Computed values

[DFT (LDA)] YZr2Ni9 (space group R-3m, #166): electronic density of states near the Fermi level (within about 0.4 eV) = 1.023 states/eV per atom
[DFT-PBEsol] ordered GaP0.2As0.8 (100) (space group I-4m2, #119), thickness t = 7.9 Å: CBM depth below vacuum = 4.09 eV